{"formula": "AlB₃N₂P₂", "case": "2D sheet", "xc": "N12-SX", "computed direct band gap [eV]": 3.259}
{"formula": "C₈H₂₆Al₂N₄", "sg": "P-1", "case": "at a pressure of 1.5 GPa", "xc": "GLLB-SC", "computed direct band gap [eV]": 6.707}